DFT results

HISS run on SiO2 on fully strained Si0.75Ge0.25(001) (a∥ = a_Si), Si dangling bond (backed by two Si and one Ge, a centre of the Pb family) with added Br near the interface, z = 0.9 Å into Si0.75Ge0.25, with z = 0 at interface 1 (remark: one site in one model; the site was built around H, so may be tight; a lower structure may be missing; not checked against measurements) finished: passivation reaction energy (negative if exothermic) exchanging atoms with Br2 molecules (Fermi level at mid-gap of Si0.75Ge0.25) = -2.14 eV, passivation reaction energy (negative if exothermic) from HBr, releasing 1/2 H2 (Fermi level at mid-gap of Si0.75Ge0.25) = -1.58 eV